[DD-r2SCAN] alpha-quartz SiO2, As(Si)-Al(Si) pair, net spin 1 μB at charge +1 and 0 μB at charge 0 (remark: the carrier changes its orbital on the way; such barriers missed their lab check, and real ones can be far lower): Marcus capture barrier (hole capture at charge 0) = 0.04 eV
[HSE06] Si-I, C(Si)-C(Si) pair, net spin 0 μB at charge 0 and 1 μB at charge -1 (remark: the spin is unsure; may be a broken-symmetry spin state; the pair isn't bound at some charges; such barriers missed their lab check, and real ones can be far lower): Marcus capture barrier (hole capture at charge -1) = 0.62 eV
[HISS] monoclinic ZrO2, Au(Zr), net spin 0 μB at charge +1 and 1 μB at charge 0 (remark: one charge is never the lowest (negative U); the carrier changes its orbital on the way; one vibration describes it poorly; the host also self-traps holes; from an extrapolated curve; such barriers missed their lab check, and real ones can be far lower): Marcus capture barrier (hole capture at charge 0) = 0.15 eV
[HISS] zinc-blende GaP [F-43m, cubic], Sn(P), net spin 2 μB at charge +1 and 1 μB at charge 0 (remark: the spin is unsure; such barriers missed their lab check, and real ones can be far lower): Marcus capture barrier (hole capture at charge 0) = 0.00 eV